DFT results

C12H10Br2ZnN2O4 in P-1 (on the lattice of C12H10Cl2ZnN2O4) was studied in GW (G0W0@r2SCAN), where its computed lowest direct band-gap energy E_dir equals 4.813 eV. ScFeNiGe2 in I-4m2, tetragonal was studied in OFR2, where its near-Fermi-level density of states (DOS, window half-width ≈ 0.2 eV) equals 0.560 states/eV per atom.